Computed values

Crystal, Symmetry, System, Functional, Remark, Result
Ti4CN3, "Pm-3m, No. 221", "neutral Ti vacancy defect (VTi) (next to 2 C and 4 N), supercell of 32 atoms", GGA-PBEsol, -, density of states within about 0.4 eV of the Fermi energy 0.321 states/eV per atom
Ba2OS (11-20), "P3m1, No. 156", 4.6 Å thin film, DFT-LDA, -, ionization potential 4.04 eV
Ga2AlN3, "Imm2, No. 44", "Ti atom occupying a Ga lattice site (TiGa), 1 out of 10", r2SCAN meta-GGA, -, cell spin magnetic moment 0.926 Bohr magnetons; largest local spin magnetic moment μ_spin 0.602 Bohr magnetons
TaWMo3 (010), "Cm, No. 8", 4.5 Å thin film, r2SCAN meta-GGA, -, density of states within about 0.2 eV of the Fermi energy 1.052 states/eV per atom
Heusler MnCo2Si, -, "neutral Co vacancy defect (VCo), 32-site supercell, all Δμ = 0 relative to the elemental phases", DFT-LDA, -, ΔEf 0.88 eV
RuVCN, "P3m1, No. 156", "W atom occupying a vanadium lattice site (W(V)) (next to 6 N), 1 out of 8", GGA-PBE, "doubtful: the average over energy may be far from the value at the Fermi level itself, and can even change the other way", density of states within about 0.4 eV of the Fermi energy 0.596 states/eV per atom
Sr2LaRuO6, "R-3, No. 148", -, DFT-LDA, doubtful: the gap is so narrow that the bands may be crossed or inverted, computed electronic band gap 0.03 eV
Ge2Si (001), "C2/c, No. 15", "hydrogen-terminated film, 12.9 Å thick", PET-MAD-S 1.6 (machine-learned potential), -, surface energy referenced to the bulk and molecular H2 0.307 J m⁻²